* fcc Co(111): r2SCAN+rVV10 workfunction 5.20 eV
* the third transition state in the aqueous cleavage of the B-O bond of B(OH)2-OSi(OH)3 (a cluster model of borosilicate glass) by water (helped by F⁻), 3 further explicit waters, etchant at 1 mol/L, associative path; at this point: B-O breaks and H transfer: ωB97M-V/SMD//B3LYP-D4 B-O WBO (bond to leaving group) 0.49, charge of the central B in Knizia's intrinsic atomic orbital scheme 0.88 e, IAO partial charge of the leaving oxygen atom -0.84 e
* bilayer of α-In2Se3-type Ga2S3 (fourfold side down) in AbBcA CaAbC stacking, site letters run upward through the stack, cations lowercase and anions uppercase: rev-vdW-DF2 (remark: not checked against measurements; sensitive to the choice of valence shells) energy relative to AbBcA BcCaB stacking 5.35 meV per unit cell, van der Waals gap (distance between facing atomic planes) 3.133 Å
* β-Si3N4 (0001) surface without adsorbates, intact adsorbed AlMe2Cl, at a coverage of 0.67/nm²: r2SCAN on r2SCAN+rVV10 geometries (remark: the surface is metastable, as it has a lower form; at best metastable, as a reacted form is lower) adsorbate-induced VL shift vs. the surface before adsorption -0.91 eV
* CH2C(O)CHCHCHCH* → CH2C(O)CHCCHCH* + H* on Rh(111): optB88-vdW//rev-vdW-DF2 (remark: not checked against measurements) ΔE of reaction with adsorbates at infinite separation 0.03 eV
* gas-phase reaction Li(iPr-amd) → Li + iPr-amd, iPr-amd: N,N'-diisopropylacetamidinato: a collision-limit estimate on CCSD(T)//PBE0-D3(BJ) (remark: not checked against measurements) log10 of an upper bound on the high-pressure rate constant in s⁻¹ at 200 °C -24.4, log10 of an upper bound on the high-pressure rate constant in s⁻¹ at 300 °C -17.2, log10 of an upper bound on the high-pressure rate constant in s⁻¹ at 400 °C -12.1
* H(ads) on Ir(211) predosed with N to 3.7 atoms per nm², 1.09 nm² of surface per periodic cell: rev-vdW-DF2 closest H(ads)–Ir(surf) contact 1.72 Å
* amorphous In-Zn oxide (In:Zn = 1:1), In atom (bonded to 5 O; to 6 O without the defect; 2.06 Å from the defect) at an O vacancy (charge 0; the missing O was bonded to 2 In and 1 Zn; nearest metals Zn at 1.7 Å, In at 1.7 Å, In at 2.1 Å, In at 3.2 Å and In at 3.4 Å): HSE06 on r2SCAN geometries (remark: such values missed their lab check, which had only other elements; a learned potential made the glass) C_Q(¹¹⁵In) -269 MHz
* bixbyite In2O3 (space group Ia-3), N on O's site next to Si on In's site, charge +3, spin 1/2, on the In site with 6 O at a mean 2.19 Å, about C1 symmetry, nucleus: In with 6 O at 2.12 to 2.31 Å, 3.21 Å from the atom with the most spin: hybrid DFT (HSE06) (remark: the isotropic part lacks core polarization) smallest-magnitude principal component of the indium-115 hyperfine interaction 65.6 MHz, A(¹¹⁵In) principal value (second largest in magnitude) 65.9 MHz, largest-magnitude principal component of the indium-115 hyperfine interaction 85.1 MHz
* aqueous cleavage of the Sn-O bond of Sn(OH)3-OZn(OH)(H2O)2 (a cluster model of an oxide of In, Ga, Zn or Sn, such as IGZO or ITO) by HF, extra explicit waters: 3, etchant: 1 M, path: new group binds to the metal first: ωB97M-V/SMD//B3LYP-D4 (remark: this method missed its lab check; includes the metal's uptake of water; the metal may hold too few waters; forms with a further bridge, which can be much lower, were left out) ΔE_elec of the reactant complex vs. separated reactants -180.0 kJ mol⁻¹, electronic energy of the Sn–F bond-forming first transition state with respect to the separated reactants -144.7 kJ mol⁻¹, electronic energy of the first intermediate (bond intact, new non-water ligand on the metal) relative to the separated reactants -205.8 kJ mol⁻¹, relative electronic energy of TS2 (2 H transfers, separated reactants as zero) -136.8 kJ mol⁻¹, IM2 electronic energy vs. isolated reactants (non-water ligand added to metal, target bond unbroken) -150.8 kJ mol⁻¹, third-step (Sn–O bond scission) transition-state electronic energy relative to the reactants at infinite separation -138.2 kJ mol⁻¹
* m-HfO2(001), clean surface, etch step PF3(g) → F (on 2 Hf) + PF2 (on 1 Hf and 1 O) (PF3 breaking its P-F bond), simulation cell with a 1.06 nm² cross-section parallel to the surface: r2SCAN+rVV10 (remark: the surface is metastable, as it has a lower form) zero-point correction to the activation barrier from the adsorbed state -0.01 eV, zero-point correction to the apparent activation barrier, measured from the separated reactants 0.01 eV, ZPVE correction to the adsorption energy before reaction 0.02 eV, zero-point energy correction to the reaction energy, from separated reactants to product 0.04 eV
* N2O adsorbed on a bare amorphous InGaZnO4 slab, adsorbed without dissociation, 0.86/nm²: r2SCAN+rVV10 (remark: one small patch, and a learned potential made the glass) surface deformation energy 0.09 eV, ΔE_def of the adsorbate 0.02 eV, interaction energy of adsorbate and substrate frozen in their adsorbed geometries -0.74 eV, nonlocal correlation contribution to the adsorption energy (dispersion) -0.13 eV, zero-point energy change upon adsorption (ΔZPE) 0.03 eV, maximum adsorbate vibrational wavenumber (harmonic approximation) 2382 1/cm
* rutile-type TiO2 with 1 substitutional Al on the Ti sublattice and 1 interstitial H per 8-formula-unit cell, most stable ordering in the search, (110) layer under +2% equibiaxial strain, P1 phase, a ≤ b along the ideal rutile axes: DFT (PBEsol) (remark: the same calculation in r2SCAN+rVV10 missed its lab check; the cell is polar, so this may be a frozen ferroelectric's response; r2SCAN+rVV10 missed a lab check of how strain shifts anatase's soft mode; undoped rutile TiO2 comes out much too soft) frequency of the soft mode polarized along a 77 1/cm, soft-mode frequency ωs in the b direction 65 1/cm, frequency of the soft mode polarized along c 65 1/cm, relative weight of the soft mode in the phonon part of the permittivity (E ∥ a) 0.41, soft-mode dielectric strength normalised to the sum over all polar phonons (E ∥ b) 0.38, ratio of the soft-mode dielectric strength to the ionic permittivity along c 0.11
* the reaction W(OH)F4* → WF4* + OH* on Si-terminated tetragonal WSi2(112): RPBE//rev-vdW-DF2 forward barrier Ea,fwd, referenced to the adsorbed reactant 0.12 eV
* monolayer MoS2, removal of one surface atom as S(g), 1.40 nm² cell: rev-vdW-DF2//r2SCAN+rVV10 (remark: not checked against measurements; an upper bound) lowest removal energy found among the sites, with any ligands supplied by the surface 6.06 eV
* greenockite (cadmium monosulfide), Fe_Cd center: hybrid DFT (HSE06) (remark: this method missed its lab check on levels) ZPL of the conduction-band-to-defect transition (initial charge state +1) 1.49 eV, reorganization energy for electron capture by the q = +1 defect 0.36 eV, average phonon energy for electron capture in charge state +1 35 meV, lower bound on the Huang–Rhys factor S for electron capture in charge state +1 10.5, classical barrier for nonradiative electron capture in the +1 charge state 0.87 eV, emission peak energy for radiative electron capture in charge state +1 1.13 eV
* free-standing (010) slab of polar orthorhombic (Pca21) Hf0.5Zr0.5O2 with 6 cation layers, polar direction c, Hf/Zr/Hf/Zr plane sequence, each surface loses 2 O and gains as many NH per 27 Å² cell: r2SCAN+rVV10 (remark: not checked against measurements; sensitive to the arrangement of H) magnitude of the vacuum potential step across the slab 0.00 eV, ionization potential change ΔI compared with the bare slab (bulk valence band top to vacuum level, both faces averaged) -1.51 eV
* gaseous MnO2F⁻, quartet, anion of: fluorodioxomanganese: r2SCAN-D4//ωB97X-D3(BJ) (remark: a ground state's spin is unsure) doublet-state electronic energy with respect to the quartet state 0.20 eV
* the gas-phase protolysis Al(CH3)2Cl + N2H4 → Al(NH2NH)(CH3)Cl + CH4: transition-state theory with Eckart tunneling on PW6B95-D3(BJ)//ωB97X-D3(BJ) (remark: the same calculation in ωB97M-V missed its lab check on rates) log10 k_HPL at 100 °C (k in cm³/molecule/s) -16.9, log10 k_HPL at 200 °C (k in cm³/molecule/s) -16.5, log10 k_HPL at 300 °C (k in cm³/molecule/s) -16.1, log10 k_HPL at 400 °C (k in cm³/molecule/s) -15.8
* wet-etch step in which aqueous HF2⁻ with NH4⁺ cleaves the Ge-Ge bond of GeH2(GeH3)-GeH3 (cluster model of Ge), reactants plus 3 explicit H2O, preformed etchant complex conc. 1 M, direct non-adduct route: LC-ωPBE-D3(BJ)/SMD//B3LYP-D4 (remark: this method missed its lab check; in ωB97M-V/SMD it lies below a neighboring minimum, so is no barrier from that side) Gibbs free energy of TS3 (H transfer) relative to the separated reactants at 25 °C 162.2 kJ mol⁻¹
* the reaction CH3C(CH3)NH* → CH3C(CH3)N* + H* on Si-terminated Mo3Si(110): harmonic transition-state theory on RPBE//rev-vdW-DF2 log10 of the forward rate coefficient in s⁻¹ at 200 °C 5.9, log10 of the forward rate coefficient in s⁻¹ at 300 °C 7.5, log10 of the forward rate coefficient in s⁻¹ at 400 °C 8.6, log10 of the site-normalized backward rate constant in s⁻¹ at unit coverages, 300 °C 3.7, log10 of the reactive sticking coefficient at 300 °C -9.4
* aqueous [Ru(NO3)3(H2O)3] complex, octahedral, doublet, ligand bound by 3 O; ligand, in any protonation state: nitrate: ωB97M-V/SMD//B3LYP-D4 with 12 explicit outer waters net intrinsic atomic orbital charge of the outer-sphere water molecules 0.31 e
* free-standing SnO monolayer with S at the O site: r2SCAN+rVV10 (remark: an unsure charge correction; such values missed their lab check) (−/2−) charge transition level above the VBM 3.39 eV, (−/2−) charge transition level below the CBM 0.03 eV, vacuum-referenced (-1/-2) charge transition level -2.46 eV
* oxidative attack of peracetic acid on the Si–Ge bond of Si(GeH3)2(OH)–GeH3 (a cluster mimicking SiGe) in aqueous medium, stepwise oxidation mechanism, 3 additional explicit waters, etchant concentration 1 mol/L: r2SCAN-D4/SMD//B3LYP-D4 (remark: this method missed its lab check; the change with temperature is unreliable; ωB97M-V's barriers for Ge and SiGe are far above those from measured etch rates) per-bond log10 TST rate (rate in s⁻¹) for 1 M etchant at T = 80 °C 1.2